SrCaPb2TeSe2S (space group Pm); GW (G0W0@r2SCAN); calculated bandgap 2.4 eV